Simulation summary

MgZnO2 in C2/m, (100) surface, 12.9 Å film; rigid-ion Morse (force field); surface energy σ 1.06 J/m^2
ordered Hf0.5Ti0.5Si(010) in Pmc2_1, 5.1 Å film; r²SCAN+D3(BJ)-ATM+SOC; DOS within ~0.2 eV of EF 1.008 states/eV per atom
Mg3F2Br4 in I4/mmm, (100) surface, 15.4 Å film; PBEsol; surface energy σ 0.15 J/m^2
Li2NbBiO6 in R-3; MACE-MPA-0+D3(BJ) (machine-learned potential); atomic volume 11.6 Å3/atom